Compound; Symmetry; Case; Theory; Remark; Result; experimental value
trigonal hafnium niobium molybdenum carbide Hf3Nb2Mo3C4; No. 156; -; vdW-DF2; -; density of states within about 0.4 eV of the Fermi level 0.729 states/eV per atom; -
HfTaVSi6; P2; Nb substituting for Ta, 1 in 4; MACE-MPA-0 (machine-learned potential); -; substitution energy -0.20 eV; -
chalcopyrite zinc silicon diphosphide; -; Si-site Rh, Rh doping level: 25%; PBEsol+DMFT; -; "largest lasting moment of a d shell in the paramagnet 0.082 μB; largest instantaneous moment of a d shell 1.156 μB"; -
Pd3In; Pm-3m; As substituting for In, 1 in 8; PBEsol; -; density of states within about 0.4 eV of the Fermi level 0.725 states/eV per atom; -
triclinic Cd2ZnMg3S4Se2; No. 1; -; LDA; doubtful: it includes the strain energy of another functional's geometry; energy of mixing from Mg2CdS2Se and Zn2CdS2Se in the Cmc21 structure 4.032 meV/atom; -
monoclinic ZnY6Te3S2; No. 12; S-site Se, 1/6 substitution; PBEsol; -; density of states within about 0.4 eV of the Fermi level 0.449 states/eV per atom; -
keithconnite (Pd20Te7); -; Pd-site Sn (site 1 of 4), 1/20 substitution; r2SCAN; -; "lattice constant a 12.14 Å; lattice constant c 11.28 Å; mean distance from the doped site to its 10 nearest neighbours 2.850 Å; change in volume per atom 3.230 %"; -
orthorhombic Au-Sn-Bi compound Au2SnBi (100); No. 59; t_film = 11.0 Å; HISS+SOC; doubtful; density of states within about 0.2 eV of the Fermi level 0.335 states/eV per atom; -
rhombohedral bismuth triselenide; -; Bi-site Ir, 1/14 substitution; evGW0@r²SCAN; -; "theoretical widest gap near the Fermi level 0.450 eV; theoretical gap between filled and empty levels 0.450 eV"; undoped Bi2Se3 (tetradymite, R-3m): band gap 0.27 eV (298 K)
ScSb5Se3Te6; Cm; sheet, 1 layer; r²SCAN+D3(BJ); -; cleavage energy 0.32 J/m²; -
triclinic CsHIF7; No. 2; -; PET-MAD-S 1.6 (machine-learned potential); -; formation energy -2.04 eV per atom; -
trigonal Ga4In2As3Sb3; No. 157; -; PET-OMat-S+D3(BJ) (machine-learned potential); -; "shear modulus (Hill average) 27.12 GPa; Young's modulus (Hill average) 69.33 GPa; elastic constant C11 92.12 GPa; elastic constant C12 37.68 GPa; elastic constant C13 24.65 GPa; elastic constant C33 111.1 GPa"; -
monoclinic Au-In compound Au8In (100); No. 12; t_film = 8.6 Å; HSE06; -; work function 4.94 eV; -
hexagonal CdCaPH (11-20); No. 186; t_film = 6.3 Å; r²SCAN+D3(BJ)-ATM; -; ionization potential 4.65 eV; -
tetragonal GaIn3P2As2; No. 115; neutral Ga-on-As antisite (site 3 of 3), supercell size: 32 atoms, reference: pure elements; r2SCAN; -; formation energy 2.07 eV; -
monoclinic Ta-Nb-W-Mo compound TaNb2WMo4; No. 10; -; LDA; -; volume 15.9 Å³ per atom; -
Rh2CuAl; Fm-3m; Zn substituting for Cu, 1 in 8; SevenNet-0 (machine-learned potential); -; substitution energy -0.92 eV; -
rhombohedral Au-In-Sn-Bi compound Au2In2SnBi; No. 160; -; PET-OMat-S (machine-learned potential); -; lowest optical phonon at the zone centre (negative if imaginary) 22.97 cm⁻¹; -
tetragonal Zr-Pd-In compound Zr6PdIn (100); No. 139; t_film = 8.8 Å; WC; -; work function 3.19 eV; -
monoclinic Ir4Zr4SiGe3; No. 6; -; PBEsol; -; volume 16.3 Å³ per atom; -
tetragonal potassium indium telluride KInTe2 (100); No. 140; t_film = 4.3 Å; r2SCAN; -; surface energy 0.20 J/m²; -
orthorhombic magnesium scandium molybdenum oxide MgScMoO4; No. 74; Mo-site Ta, Ta doping level: 12.5%; HSE06; doubtful: the cells may differ in a second way, such as a distortion that only some of them made, so their differences needn't come from the stated change; density of states within about 0.4 eV of the Fermi level 0.111 states/eV per atom; -
hexagonal dilithium peroxide (11-20); No. 187; t_film = 6.2 Å; r2SCAN; -; surface energy 1.02 J/m²; -
TaPd2; Immm; Mg substituting for Pd, 1 in 18; PBEsol; -; substitution energy 0.93 eV; -
Mo2Ru3Co; Cm; -; r2SCAN; -; "density of states within about 0.4 eV of the Fermi level 0.977 states/eV per atom; spin polarisation near the Fermi level -8.43 %; largest spin moment on one atom 1.623 μB"; -
Sr4Fe4O11; Cmmm; S substituting for O (site 1 of 3), 1 in 22; HSE06; not the ground state; substitution energy 3.62 eV; -
CaPt2AlSi; P4/nmm; (100) surface, 12.4 Å film; r²SCAN+SOC; doubtful: it includes the strain energy of another functional's geometry; surface energy 1.18 J/m²; -
orthorhombic Hg3Se2Te; No. 25; Hg-site In (site 4 of 4), 1/12 substitution; PBEsol; doubtful; substitution energy -0.38 eV; -
MgZnSn6O8; -; sheet; HSEsol; -; theoretical band gap 1.57 eV; -
tetragonal magnesium cadmium zinc telluride Mg2Cd2ZnTe5; No. 119; -; PBEsol; -; "elastic constant C13 34.64 GPa; elastic constant C33 53.09 GPa; elastic constant C44 18.82 GPa; Poisson's ratio (Hill average) 0.344"; -
trigonal Ca-Zn-In compound CaZnIn; No. 157; neutral In-on-Zn antisite, supercell size: 27 atoms, reference: pure elements; HSE06; doubtful: it includes the strain energy of another functional's geometry; formation energy -0.41 eV; -
tetragonal yttrium scandium nitride YSc4N5 (100); No. 87; t_film = 7.2 Å; HSE06; -; theoretical smallest direct gap 2.115 eV; -